A Si atom (bonded to 2 O at 1.64 to 1.67 Å, 1 N at 1.73 Å and 1 Si at 2.42 Å; 1.5 Å from the defect's centre; 1.5 Å into the amorphous Si4O5N2 from the interface) at an N vacancy (charge 0; spin moment 1 μB; 0.4 Å into the amorphous Si4O5N2 from the interface) in a stack of Si4O5N2/Si(001) was studied in HSE (remark: one small model of the interface), where its ground-state IAO charge of Si equals 1.27 e.

Within HSE, a Si atom (bonded to 2 O at 1.55 Å and 1 C at 1.78 Å; 2.4 Å from the defect's centre; 1.2 Å into the amorphous SiO2 from the interface) at interstitial C (charge +2; 0.9 Å into the 4H-SiC from the interface) in a stack of SiO2-covered 4H-SiC(1-100) (remark: one small model of the interface; includes a wider rearrangement of the stack; atoms move off their sites) is found to have a ground-state IAO charge of Si of 1.67 e.

A Si atom (bonded to 4 N at 1.69 to 1.90 Å; 4.9 Å from the defect's centre; 2.4 Å into the amorphous Si3N4 from the interface) at a Si dangling bond (backed by three N) with Al in place of the Si (charge 0; 1.8 Å into the amorphous Si3N4 from the interface) in a stack of SiO2 on Si3N4 was studied in HSE (remark: one small model of the interface), where its ground-state IAO charge of Si equals 1.48 e.